When the reaction RhF* → Rh* + F* on Si-terminated MnP-type RhSi(011) (axes b < a < c) is calculated with harmonic transition-state theory on rev-vdW-DF2 (remark: this method missed its lab check on barriers; a bond is so stretched that an adsorbate may be little more than its pieces), the log₁₀ of the forward rate constant k<sub>f</sub> (s⁻¹) at 200 °C is 10.0, the log₁₀ of the forward rate constant k<sub>f</sub> (s⁻¹) at 300 °C is 10.4 and the log₁₀ of the forward rate constant k<sub>f</sub> (s⁻¹) at 400 °C is 10.7.

When a vacancy of W beside an adatom of H in free-standing monolayer 2H-WS2 is calculated with rev-vdW-DF2 (remark: such values missed their lab check), the (-1/-2) charge transition level above the VBM is 2.07 eV, the (-1/-2) charge transition level below the CBM is -0.20 eV and the ε(-1/-2) − E<sub>vac</sub> is -3.86 eV.

We ran CCSD(T)//ωB97X-D3(BJ) on the gas-phase ion-pair formation e⁻ + SiMe2Cl2 → SiMeCl2⁺ + CH3⁻ + e⁻ (remark: not checked against measurements) and found that its E<sub>th</sub> (thermochemical, 0 K) is 11.20 eV.

When the reaction MoF6 → MoF5* + F* (dissociative adsorption) on bare monoclinic HfO<sub>2</sub>(-111) (1.31 nm² cell) is calculated with rev-vdW-DF2//r²SCAN+rVV10 (remark: not checked against measurements; a further reaction gives a lower product), the reaction energy ΔE, separated reactants → product is -2.71 eV.

When a Ga atom (bonded to 4 O; 2.55 Å from the defect) at an O vacancy holding two H (charge 0; as two H on metals; the missing O was bonded to 2 Ga and 1 Zn; nearest metals Ga at 1.9 Å, Ga at 2.0 Å, Zn at 2.2 Å, Ga at 3.1 Å and Ga at 3.2 Å) in amorphous mixed oxide of indium, gallium and zinc in the atomic proportions 1:3:2 is calculated with LAK on r²SCAN geometries (remark: such values missed their lab check; a learned potential made the glass; the sign means little, as η is near 1), the NQCC C_Q for Ga-71 is 8.9 MHz.

We ran HISS on interstitial K (K<sub>i</sub>) in α-quartz SiO<sub>2</sub> (net spin 1 μB at charge 0 and 0 μB at charge -1, in a metastable form at charge -1) (remark: one charge is never the lowest (negative U); one vibration describes it poorly; such values missed their lab check) and found that its electron–phonon coupling strength (Huang–Rhys factor) in charge state 0, from the geometry of charge state -1 is 100, its accepting-mode phonon energy ħΩ for charge state 0, along the 0/-1 configuration coordinate is 34 meV, its electron–phonon coupling strength (Huang–Rhys factor) in charge state -1, from the geometry of charge state 0 is 40, its accepting-mode phonon energy ħΩ for charge state -1, along the 0/-1 configuration coordinate is 52 meV and its spectral width of the emission at T = 0 K (h⁺ capture, initial q = -1) is 0.62 eV.

When O interstitial in amorphous In-Zn-O (In:Zn = 1:2) (at a site where it rests at charge 0 as a peroxide ion, with O bonded to Zn at 1.97 Å, Zn at 2.08 Å, and O bonded to In at 2.13 Å, In at 2.23 Å, Zn at 2.42 Å) is calculated with HISS (remark: a learned potential made the glass; not checked against measurements, and a related check on crystals missed; one site in one model), the (0/-2) charge transition level below the CBM is 0.75 eV and the (0/-2) charge transition level above the VBM is 2.19 eV.

When polar orthorhombic (Pca21) HfO2 with Zr on 50% of the cation sites (stress-free, one quasi-random Hf16Zr16O64 cell, uniform polarization reversal through the tetragonal structure) is calculated with DFT (r2SCAN) (remark: the same calculation in r2SCAN+rVV10 missed its lab check; real films switch at far lower fields), the E<sub>c</sub> (intrinsic, max. path slope, forward) is 14.3 MV/cm and the backward-switching intrinsic E<sub>c</sub>, from the steepest gradient of the energy–polarization path is 14.5 MV/cm.

We ran DFT (r2SCAN) on a Ga atom (bonded to 4 O; 3.11 Å from the defect) at an O vacancy (charge 0; the missing O was bonded to 2 In and 1 Ga; nearest metals In at 1.8 Å, In at 2.3 Å, Ga at 3.0 Å, Ga at 3.1 Å and Ga at 3.3 Å) in amorphous In-Ga oxide (In:Ga = 1:1) (remark: such values missed their lab check; a learned potential made the glass; the sign means little, as η is near 1) and found that its NQCC C_Q for Ga-71 is -12.4 MHz and its EFG asymmetry parameter η is 0.95.

When an O atom (bonded to 3 In and 1 Zn at 1.97 to 2.32 Å) in amorphous mixed oxide of indium, gallium and zinc in the atomic proportions 2:1:2 (defect-free, quenched sample 2) is calculated with DFT (r2SCAN) (remark: such values missed their lab check; a learned potential made the glass), the oxygen-17 quadrupolar coupling C_Q is -1.13 MHz and the EFG asymmetry parameter η is 0.84.

When Co at the Σ9 (221)[1-10] symmetric tilt boundary in face-centred cubic Cu (substituting for Cu, 5.21 solute atoms per nm²) is calculated with DFT (LDA) (remark: the solute's site lies off the boundary plane), the magnetic moment of the Co solute is 1.30 μB.

We ran DFT-PBEsol on polar orthorhombic (Pca21) HfO<sub>2</sub> with Ca on 3.12% of the cation sites and compensating vacancies on 1.56% of the O sites ((001) film at +3% biaxial strain, one quasi-random Hf31CaO63 cell, single domain, axis 1 the long one and 3 along the polarization as counted from fluorite) (remark: not checked against measurements) and found that its elastic stiffness constant C<sub>11</sub> is 131 GPa, its elastic stiffness constant C<sub>22</sub> is 322 GPa, its elastic stiffness constant C<sub>33</sub> is 318 GPa, its elastic stiffness constant C<sub>23</sub> is 89 GPa, its elastic stiffness constant C<sub>13</sub> is 32 GPa and its elastic stiffness constant C<sub>12</sub> is 18 GPa.

When gaseous AlMe3 (name: trimethylaluminium (TMA)) is calculated with ωB97X-D3(BJ), the stockholder (Hirshfeld) charge on Al is 0.59 e and the charge per CH3 ligand (Hirshfeld) is -0.20 e.

We ran ωB97M-V without VV10//ωB97X-D3(BJ) on gaseous BH2F (name: fluoroborane) and found that its μ is 0.77 D.

We ran ωB97M-V//ωB97X-D3(BJ) on the gas-phase dissociative electron attachment e⁻ + GeMeI2 → GeMeI⁻ + I (remark: not checked against measurements) and found that its E<sub>th</sub> (thermochemical, 0 K) is 0.08 eV.

We ran r²SCAN ΔSCF on r²SCAN+rVV10 geometries on a C atom (bonded to 2 H and C, and to Ti of the surface; one of 2 alike) of intact adsorbed C2H4 on bare TiN(100) (coverage 0.86 per nm²) (remark: its lab check passed, but had no case like this) and found that its C 1s binding energy (referenced to the Fermi level, calibrated to one measured line) is 284.68 eV.

We ran r²SCAN on r²SCAN+rVV10 geometries on a C atom (in C2H4; bonded to 2 H and C, and to 2 Mo of the surface) of the adsorbed product of the step Et* → CH2=CH2* + H* (earlier: Et is adsorbed alone) on bare Mo(110) (coverage 0.89 per nm²) (remark: the product may have lower forms) and found that its ground-state q<sub>Bader</sub>(C) is -0.38 e, its net Bader charge of the core-ionized carbon atom, core-hole charge included is -1.21 e and its Bader electron gain ΔN of the adsorbate in response to core ionization (overestimates the transferred charge) is 0.71.

We ran r²SCAN+rVV10 + spin-orbit coupling on Cd-for-B substitution in a suspended h-BN monolayer (remark: the electrons may not be bound; the conduction band edge is a weakly bound state; such values missed their lab check) and found that its (-1/-2) charge transition level below the CBM is -0.68 eV.

When the etch step CF4(g) → CF3 (on 1 O) + F (on 1 Ti) (CF4 breaking its C-F bond) on bare anatase TiO<sub>2</sub>(101) (1.16 nm² cell) is calculated with ωB97M-V//r²SCAN+rVV10 (remark: not checked against measurements), the activation barrier relative to the adsorbed state is 2.64 eV, the energy of the transition state relative to the isolated reactants is 2.35 eV, the reverse barrier is 3.69 eV and the E<sub>a</sub>,overall (largest rise from any state to a later one) is 2.64 eV.

When the reaction W(CH3NCH2)(N(CH3)2)* → W(N(CH3)2)* + CH3NCH2* on W(110) is calculated with rev-vdW-DF2, the W-N separation at the saddle point for the dissociating bond is 3.02 Å, the rigid-slab imaginary frequency at the first-order saddle point, given as a positive number is 175 cm⁻¹, the net atomic Bader charges summed over the adsorbate in the transition state is -1.10 e and the ZPE correction to E<sub>a</sub>,fwd is -0.02 eV.

We ran r²SCAN + Boltzmann transport with a constant mean free path on SrZn<sub>5</sub> (Pnma) (r2SCAN structure, axes b < c < a) (remark: not checked against measurements) and found that its transverse orbital magnetoresistance ratio averaged over three axes for field times mean free path of 100 T nm is 5.4 %, its transverse orbital magnetoresistance ratio averaged over three axes for field times mean free path of 1000 T nm is 94 %, its orbital Δρ<sub>∥</sub>/ρ<sub>0</sub> averaged over three axes at Bℓ = 100 T·nm is 3.0 % and its orbital Δρ<sub>∥</sub>/ρ<sub>0</sub> averaged over three axes at Bℓ = 1000 T·nm is 38 %.

When the etch reaction PdCl2(s) + PMe3(g) → PdCl2(PMe3)(g) of PdCl<sub>2</sub> (bulk) (Pnnm) is calculated with RPBE//r²SCAN+rVV10 (remark: only r2SCAN+rVV10 has a lab check's verdict), the energy of the overall reaction per atom removed is -1.12 eV.

We ran harmonic transition-state theory on optB88-vdW//rev-vdW-DF2 on CHCHCHCHC* dissociation to CCHCHCHC* + H* at the (10-11) surface of ruthenium (remark: the same calculation in rev-vdW-DF2 missed its lab check on barriers) and found that its log₁₀ of the forward rate constant k<sub>f</sub> (s⁻¹) at 200 °C is 10.3, its log₁₀ of the forward rate constant k<sub>f</sub> (s⁻¹) at 300 °C is 10.9, its log₁₀ of the forward rate constant k<sub>f</sub> (s⁻¹) at 400 °C is 11.3 and its base-10 logarithm of the per-site reverse rate constant in s⁻¹ at 300 °C and unit coverages is 7.4.

When the gas-phase reaction RuBr → Ru + Br is calculated with PBE0-D3(BJ) (remark: not checked against measurements; spin-orbit coupling is treated only roughly), the bond dissociation enthalpy at 298 K is 300.6 kJ/mol and the reaction entropy at 298 K and 1 bar is 99 J/(mol K).